DFT results

Q: What does ωB97M-V//r²SCAN+rVV10 give for WCl$_{5}$ adsorbed at the bare (110) facet of InP (coverage 0.68 per nm², intact) (remark: the same calculation in r2SCAN+rVV10 missed its lab check)?
A: The adsorption energy E$_{ads}$ (negative = exothermic) is -2.07 eV.

Q: What does r²SCAN give for an N vacancy near the interface of a Si$_{3}$N$_{4}$ layer on the polar faces of GaN (3.4 Å into the amorphous Si3N4 from interface 1, the Ga face, (0001), of GaN against Si3N4) (remark: one site in one model; the same calculation in HSE06 missed its lab check)?
A: The E(+1/0) − E$_{V}$, with E$_{V}$ of GaN is 2.10 eV.

Q: What does HSE give for a Ga vacancy near the interface of pseudomorphic Al0.5Ga0.5N on GaN(0001) (1.6 Å into the GaN from interface 2, the N face, (000-1), of GaN against Al0.5Ga0.5N, at a site bonded to 4 N) (remark: one site in one model; the defect moves or rebonds away from this site; not converged with the cell's size; this method missed its lab check; includes rebonding)?
A: The mass-weighted displacement ΔQ between charge states +3 and 0 is 11.7 amu^½ Å.

Q: What does DD-r²SCAN give for $\mathrm{Co_{B}}$ in c-boron nitride (net spin 1 μB at charge +1 and 2 μB at charge 0) (remark: such values missed their lab check)?
A: The emission FWHM at 0 K for electron capture in charge state +1 is 0.56 eV and the free-to-bound emission linewidth at 0 K (hole capture in charge state 0) is 0.48 eV.

Task: estimate the DD-PBE0 on HSE06 geometries result for the $\mathrm{Si_{Hf}}$-$\mathrm{Ca_{Hf}}$ complex in m-hafnium(IV) oxide (charge -1, spin 1/2, about C1 symmetry) (remark: this charge is never the stable one).
Answer: sum of Ca atomic spin populations 0.00 electrons, sum of Hf atomic spin populations -0.02 electrons, sum of O atomic spin populations 1.02 electrons and sum of Si atomic spin populations 0.00 electrons

Task: estimate the HSE result for $\mathrm{Ni_{i}}$ in orthorhombic diantimony trisulfide (remark: this charge state isn't settled).
Answer: d$_{min}$(Ni–S), q = +3 2.34 angstrom, d$_{min}$(Ni–S), q = +1 2.27 angstrom and d$_{min}$(Ni–S), q = -2 2.27 angstrom

Task: estimate the RPBE//rev-vdW-DF2 result for the reaction Ir(cod)(Cp)* → Ir(cyclo[CCH2CH2CHCHCH2CH2CH])(Cp)* + H* on Ir(111) precovered with 7.4 O per nm² (1.61 nm² cell, cod: 1,5-cyclooctadiene) (remark: the barrier may be too high, as the path starts above the reactants' lowest state; the reactant is unbound in this method, so this means little).
Answer: forward barrier E$_{a}$,fwd, referenced to the adsorbed reactant 1.84 eV

Task: estimate the HSE06-D3(BJ)//r²SCAN+rVV10 result for the reaction SiH2Cl2(g) → SiHCl2* + H* (dissociative adsorption) at the two atoms of one dimer (bare Si and bare Si) on clean Si(001)-2×1, strained by +1.5% in its plane (2.44 nm² cell) (remark: not checked against measurements).
Answer: energy of adsorption before reaction, with negative values for bound states -0.69 eV

Task: estimate the r²SCAN result for the 10 O atoms (those within 4 Å of the defect) at an O vacancy (charge +2; the missing O was bonded to 2 Ga and 1 Zn; nearest metals Zn at 2.2 Å, Ga at 2.7 Å, Ga at 3.3 Å, Ga at 3.5 Å and Zn at 3.5 Å) in amorphous Ga-Zn mixed oxide with a molar Ga-to-Zn ratio of 2:1 (remark: not checked against measurements; a learned potential made the glass; without the cell's charged background, about 0.2 eV higher per unit of positive charge).
Answer: average initial-state O 1s core-level binding energy shift relative to the same atoms in the defect-free structure 0.21 eV

Task: estimate the r²SCAN result for N-on-O substitutional defect near the amorphous HfO$_{2}$/amorphous InGaZn$_{4}$O$_{7}$ heterointerface (2.9 Å into the amorphous InGaZn4O7 from interface 2, at a site bonded to 1 Ga + 3 Zn) (remark: one site in one model; includes a wider rearrangement of the stack; not converged with the cell's size; its depth differs with its charge; the same calculation in HSE06 missed its lab check).
Answer: effective Hubbard correlation energy U of the defect at charge +4 1.02 eV, effective Hubbard correlation energy U of the defect at charge +3 0.25 eV, effective Hubbard correlation energy U of the defect at charge +2 -0.33 eV, effective Hubbard correlation energy U of the defect at charge +1 0.18 eV and effective Hubbard correlation energy U of the defect at charge 0 -0.28 eV

Task: estimate the HSE result for the $\mathrm{N_{O}}$-$\mathrm{Ge_{In}}$ complex in bixbyite diindium trioxide (in its lowest form at each charge) (remark: the supercell may bias an open shell's anisotropy; not checked against measurements).
Answer: lowest (most negative or least positive) strain derivative of the formation energy among defect orientations, (001) biaxial tension, charge state +3, Fermi level at the valence band maximum -115 meV/%, (dE_f/dε_∥)_max over orientations, (001) biaxial strain, tension positive, q = +3, E$_{F}$ = E$_{VBM}$ 64 meV/%, strain derivative of the defect formation energy for uniaxial stress along [110] (tensile strain positive), charge state +3, E$_{F}$ at the VBM, minimum over defect orientations -83 meV/% and formation energy change per unit tensile strain under [110] uniaxial stress, highest value over orientations, q = +3, E$_{F}$ at the valence band maximum 53 meV/%

Task: estimate the r²SCAN ΔSCF on r²SCAN+rVV10 geometries result for an N atom (in C12H31GaN3; bonded to 2 C and Ga) of reacted Ga(NEt2)3 (turned into C12H31GaN3 (with H from the slab, on O)) on (101) face of alpha-cristobalite SiO$_{2}$ carrying 4.9 hydroxyls per square nanometre as single silanols (coverage 0.61 per nm²) (remark: its lab check passed, but had no case like this; other products may be lower).
Answer: N 1s binding energy (referenced to the vacuum level of the adsorbate-free surface, calibrated to one measured line) 403.09 eV

Q: What does LAK on r²SCAN geometries give for an O atom (bonded to 2 In and 2 Ga; 3.10 Å from the defect) at interstitial H (charge +1; as a hydroxyl; nearest metals Ga at 2.3 Å, In at 2.6 Å, Ga at 2.8 Å, Ga at 2.8 Å and Ga at 2.9 Å) in amorphous In-Ga-Zn oxide (In:Ga:Zn = 1:2:1) (remark: such values missed their lab check; a learned potential made the glass; the sign means little, as η is near 1)?
A: The ¹⁷O QCC (C_Q) is -3.23 MHz.

Q: What does rev-vdW-DF2 give for CH$_{3}$CH$_{2}$OH* → CH$_{3}$CH$_{2}$O* + H* on Ru(0001) with 1.9 chd per nm² (1.59 nm² cell, chd: 1,3-cyclohexadiene) (remark: not checked against measurements)?
A: The surface reaction energy ΔE, each adsorbate in its own cell is -0.69 eV.

Task: estimate the rev-vdW-DF2 result for splitting of CHCHCH* into co-products C$_{2}$H$_{2}$* and CH* on the (0001) face of cobalt (remark: the saddle has no imaginary mode on a rigid slab; DFT didn't follow the whole path).
Answer: carbon–carbon distance in the transition structure (bond being broken) 1.97 angstrom, transition-state net Bader charge of the adsorbate -1.06 e and ΔZPE‡ (forward) -0.06 eV

Q: What does ωB97X-D3(BJ) give for the reactant complex (RC) of the protolysis Hf(CH$_{3}$O)$_{2}$(OH)$_{2}$(g) + H$_{2}$O(g) → Hf(CH$_{3}$O)(OH)$_{3}$(g) + CH$_{3}$OH(g) (singlet)?
A: The hafnium–oxygen distance for the bond that the reaction cleaves is 1.99 angstrom, the Mayer bond index of the Hf-O bond that the reaction cleaves is 0.88, the hydrogen–oxygen distance for the bond that the reaction cleaves is 0.97 angstrom, the Mayer bond index of the H-O bond that the reaction cleaves is 0.95, the hafnium–oxygen distance for the bond that the reaction forms is 2.41 angstrom and the Mayer bond order (MBO) of the Hf–O bond created during the reaction is 0.32.

Q: What does ωB97M-V//ωB97X-D3(BJ) give for the gas-phase dissociation Zr(OMe)4(NCMe) → Zr(OMe)4 + MeCN (NCMe: acetonitrile) (remark: not checked against measurements)?
A: The bond dissociation energy (BDE) at 0 K is 0.28 eV.

Q: What does r²SCAN give for a Ga atom (bonded to 4 O and 1 H; to 5 O without the defect; 2.10 Å from the defect) at an O vacancy holding one H (charge +1; as H on metal; the missing O was bonded to 2 Ga and 2 Zn; nearest metals Ga at 1.8 Å, Ga at 2.1 Å, Zn at 2.4 Å, Zn at 2.4 Å and Zn at 3.5 Å) in amorphous Ga-Zn mixed oxide with a molar Ga-to-Zn ratio of 1:1 (remark: not checked against measurements; a learned potential made the glass; without the cell's charged background, about 0.2 eV higher per unit of positive charge; with the core hole its sign may differ)?
A: The initial-state chemical shift of the Ga 1s binding energy from its mean in the defect-free film is 0.78 eV and the ΔE$_{B}$(Ga 1s, initial state) with respect to the same site in the defect-free cell is 0.70 eV.

Q: What does RPBE//rev-vdW-DF2 give for the N(CH$_{3}$)$_{2}$ ligand dissociation Al(N(CH$_{3}$)$_{2}$)3* → Al(N(CH$_{3}$)$_{2}$)2* + N(CH$_{3}$)$_{2}$* on the Al/Ni-terminated (110) surface of NiAl at a CO precoverage of 8.5 nm⁻² (1.64 nm² cell) (remark: the surface itself rearranges; any barrier to entering the layer is left out)?
A: The transition-state energy referenced to the vapor-phase reactant is 2.68 eV.

Task: estimate the LAK on r²SCAN geometries result for an In atom (bonded to 6 O; 3.36 Å from the defect) at an O vacancy (charge +2; the missing O was bonded to 1 In, 1 Ga and 1 Zn; nearest metals Ga at 1.8 Å, Zn at 2.1 Å, In at 2.4 Å, Zn at 3.3 Å and In at 3.4 Å) in amorphous phase of In-Ga-Zn-O with 5:1:3 cation stoichiometry (remark: such values missed their lab check, which had only other elements; a learned potential made the glass).
Answer: ¹¹⁵In quadrupolar coupling constant C_Q 207 MHz

Q: What does HSE give for V_O + N near the interface of a-HfO$_{2}$ on a-SiO$_{2}$ (2.0 Å into the amorphous HfO2 from interface 1) (remark: one site in one model)?
A: The net spin magnetic moment in charge state -1 is 0.00 μB, the N–Hf bond length, the shortest bond of the N atom, in charge state -1 is 2.128 angstrom and the Q(N) from IAO analysis, charge state -1 is -0.95 e.

Task: estimate the rev-vdW-DF2 result for the splitting of Si$_{3}$H$_{8}$* into SiH$_{3}$SiH$_{2}$* and SiH$_{3}$* on the silicon-terminated (111) face of CoSi$_{2}$ already carrying 5.4 adsorbed cobalt atoms per square nanometer (1.12 nm² cell) (remark: this method missed its lab check on clean surfaces' barriers; a pose with a barely broken bond is lower; an adsorbed state may be short-lived; it may split as it lands; the program warned about an electronic state; the path may rise further; only an estimate, as no saddle converged).
Answer: forward barrier E$_{a}$,fwd, referenced to the adsorbed reactant 0.38 eV

Q: What does ωB97M-V/SMD//B3LYP-D4 give for HF2⁻-induced splitting of the Nb–N bond in the oxidized niobium nitride surface model NbO(OH)2-NHNbO(OH)2 under aqueous conditions (3 further explicit waters, etchant at 1 mol/L, a path on which the metal first binds the new group) (remark: this method missed its lab check; the vibrations don't confirm a saddle; the metal has fewer neighbors than in many solids, so may react far more easily than its film; the metal may hold too few waters; ωB97M-V's barriers on metals are below measured ones; forms with a further bridge, which can be much lower, were left out)?
A: The gas-phase electronic contribution to the activation free energy at 25 °C is 73.5 kJ mol⁻¹, the implicit solvation term in ΔG‡ (25 °C) is -30.5 kJ mol⁻¹, the ZPE contribution to ΔG‡ at 25 °C is -6.8 kJ mol⁻¹, the thermal correction to ΔH‡ at 25 °C (ZPE not included) is 0.3 kJ mol⁻¹ and the entropy correction (-TΔS) to the Gibbs activation energy at 25 °C is -2.0 kJ mol⁻¹.

Task: estimate the r²SCAN result for Sr-doped polar orthorhombic Hf$_{0.5}$Zr$_{0.5}$O$_{2}$ (Pca2₁) with Sr on 6.25% of cation sites and charge-compensating vacancies on 3.12% of O sites ((111) film at +2% biaxial strain, one quasi-random Hf15Zr15Sr2O62 cell, uniform polarization reversal with the polar and spacer layers swapping roles) (remark: the same calculation in r2SCAN+rVV10 missed its lab check; real films switch at far lower fields).
Answer: E$_{c}$,int from the path's maximum slope, forward direction 5.9 MV/cm and E$_{c}$ (intrinsic, max. path slope, backward) 2.9 MV/cm